DFT results

compound & symmetry & system & theory & remark & result \\
\hline
ordered Mn$_3$Si$_{0.25}$Ge$_{0.75}$ & Pm-3m & - & MACE-MPA-0 (machine-learned potential) & - & bulk modulus 131 GPa \\
CsVI$_3$ (cesium vanadium iodide) & P6$_3$/mmc & (10-10) facet, 6.9 Å film & HSE06 & not the ground state & theoretical band gap 3.4 eV \\
ordered GaSe$_{0.75}$S$_{0.25}$ & Cm & two-dimensional structure, 2 layers & HSE06@PBE & - & theoretical band gap 2.5 eV \\
Y$_2$InN (yttrium indium nitride) & Cmcm & - & HISS & - & theoretical band gap 0.0 eV \\
InGaS2 & C2/c & (010) surface, 11.9 Å film & WC & - & ionization energy 5.7 eV \\
Bi3Sb2Te2 & C2/m & (100) surface, 14.4 Å film & GGA-PBEsol & - & work function 4.1 eV \\
ordered Sc$_2$S$_{2.5}$Se$_{0.5}$ & C2/m & (010) facet, 3.7 Å film & rev-vdW-DF2 & - & electron affinity 4.7 eV \\
Li-Mg-W-Pd compound LiMgWPd$_9$ & I4/mmm & - & MACE-MPA-0 (machine-learned potential) & - & transverse speed of sound in a polycrystal 2.369 km/s; elastic Debye temperature 317.1 K \\
CaAg$_2$Si$_2$ (calcium silver silicide) & I4/mmm & neutral Ca vacancy, 25-atom cell, from the pure elements & HSE06 & doubtful: it includes the strain energy of another functional's geometry & formation energy 3.9 eV \\
KPtO6I & P312 & F substituting for O, 1 in 18 & HSE06 & - & theoretical widest gap near the Fermi level 1.672 eV; theoretical gap between filled and empty levels 1.672 eV; net spin moment of the cell 1 μB; largest spin moment on one atom 0.224 μB \\
Co-Au-Sn compound CoAuSn$_2$ & P-3m1 & - & optB86b-vdW & - & density of states within about 0.4 eV of the Fermi level 0.599 states/eV per atom \\
Hf-Rh-Co compound Hf$_3$RhCo$_2$ & Cmmm & (100) facet, 6.7 Å film & SevenNet-l3i5 (machine-learned potential) & - & surface energy 1.3 J/m2 \\
HgGaSbTe & R3m & (11-20) facet, 11.1 Å film & HSE06 & - & theoretical band gap 1.2 eV \\
Ti$_3$Ge (titanium germanide) & I4/mmm & Ga substitutional on Ge, 1 in 9 & r²SCAN & - & lattice constant a 3.872 Å; lattice constant c 8.576 Å; mean distance from the doped site to its 12 nearest neighbours 2.844 Å; change in volume per atom 0.110 % \\
NbMnAs & P-62m & (10-10) surface, 5.6 Å film & r²SCAN & not the ground state & density of states within about 0.2 eV of the Fermi level 0.546 states/eV per atom; spin polarisation near the Fermi level 17.44 %; largest spin moment on one atom 3.963 μB \\
Ag-Cu-Al compound AgCu$_2$Al$_2$ & P4/mbm & - & PET-MAD-S 1.6 (machine-learned potential) & - & formation energy -0.1 eV/atom \\